Calculated properties

barium rhodium boride (BaRh₂B₂) (I4/mmm, #139) by rMS-RPBEl (remark: doubtful: it includes the strain energy of another functional's geometry) => heat of formation -0.5 eV atom⁻¹
CsRbK₂Na₄Se₄ (I4mm, #107) by PBEsol+D3(BJ) (remark: doubtful: it includes the strain energy of another functional's geometry) => heat of formation -1.1 eV atom⁻¹
IrNiO4 (P2/c) by r²SCAN (remark: doubtful) => heat of formation -0.9 eV atom⁻¹
LiAgAl₂Sn₂Se₈ (Imm2, #44) by vdW-DF-cx (remark: doubtful: it includes the strain energy of another functional's geometry) => heat of formation -0.6 eV atom⁻¹
Eu₂Zn₄Si₃Ge (Amm2, #38) by r²SCAN (remark: doubtful: it includes the strain energy of another functional's geometry) => heat of formation -0.4 eV atom⁻¹
La₃Co₂Si₂N₃ (I4/mmm, #139) by PET-OMat-S (machine-learned potential) => heat of formation -1.2 eV atom⁻¹
Ca₂Mg₃Ir intermetallic (P6₃/mmc, #194) by PBEsol => heat of formation -0.2 eV atom⁻¹
lanthanum bismuth telluride (La₂BiTe) (R3̄m, #166) by PBEsol => heat of formation -1.3 eV atom⁻¹